Relaxed structures from a DFT study of the gas-phase protolysis Ir(acac)(cod) + (CH3)2NNH2 → Ir(CH3N(CH3)NH)(cod) + Hacac; Hacac: acetylacetone (enol), acac: acetylacetonate, cod: 1,5-cyclooctadiene

They can include metastable forms and fragments. Learned potentials proposed many of the starting structures.

A free molecule (10 C, 19 H, 1 Ir and 2 N atoms, singlet), relaxed in ωB97X-D3(BJ):
32
pbc="F F F"
Ir -0.01 0.559 0.134
C 2.93 1.501 0.452
H 2.854 1.24 -0.612
H 3.465 0.697 0.977
H 3.492 2.446 0.569
N 1.583 1.631 1.009
C 1.598 1.952 2.438
H 0.564 2.059 2.784
H 2.088 1.135 2.988
H 2.138 2.899 2.614
N 0.665 2.458 0.281
H 1.147 2.881 -0.508
C 0.383 -1.481 -0.183
H 1.445 -1.685 0.011
C -0.454 -1.34 0.962
H 0.035 -1.453 1.94
C -1.941 -1.645 0.98
H -2.348 -1.247 1.924
H -2.128 -2.735 0.997
C -2.669 -0.98 -0.201
H -2.738 -1.666 -1.059
H -3.708 -0.752 0.081
C -1.966 0.308 -0.618
H -2.522 1.228 -0.394
C -1.028 0.386 -1.685
H -0.974 1.331 -2.241
C -0.535 -0.824 -2.459
H 0.338 -0.502 -3.051
H -1.297 -1.156 -3.189
C -0.12 -1.986 -1.535
H 0.672 -2.575 -2.022
H -0.958 -2.684 -1.384

The reactants' complex (15 C, 27 H, 1 Ir, 2 N and 2 O atoms, singlet), relaxed in ωB97X-D3(BJ):
47
pbc="F F F"
Ir 0.359 -0.05 0.131
C -3.754 -1.844 -0.126
H -4.376 -1.106 0.404
H -4.322 -2.262 -0.968
H -3.52 -2.647 0.59
C -2.46 -1.186 -0.557
O -1.781 -0.663 0.371
C -2.124 -1.185 -1.93
H -2.825 -1.67 -2.61
C -0.991 -0.593 -2.511
C -0.849 -0.612 -4.017
H -0.77 0.424 -4.382
H 0.091 -1.121 -4.28
H -1.689 -1.111 -4.516
O -0.035 -0.007 -1.908
C 2.334 -0.043 -0.374
H 2.488 0.318 -1.4
C 1.839 -1.415 -0.265
H 1.683 -1.938 -1.218
C 2.227 -2.329 0.899
H 2.311 -3.369 0.548
H 3.227 -2.062 1.277
C 1.172 -2.242 2.011
H 1.596 -2.486 3.003
H 0.384 -2.987 1.817
C 0.497 -0.881 2.043
H -0.509 -0.887 2.481
C 1.176 0.363 2.043
H 0.626 1.193 2.498
C 2.699 0.484 2.064
H 3.128 -0.382 2.593
H 2.984 1.366 2.659
C 3.269 0.595 0.641
H 3.368 1.661 0.373
H 4.288 0.168 0.583
C -1.601 2.291 -0.878
H -2.337 1.485 -0.979
H -0.978 2.312 -1.782
H -2.126 3.26 -0.771
N -0.753 2.038 0.293
C 0.261 3.091 0.405
H -0.212 4.089 0.485
H 0.873 2.912 1.294
H 0.902 3.061 -0.487
N -1.527 2.028 1.496
H -2.034 1.147 1.497
H -2.208 2.787 1.46
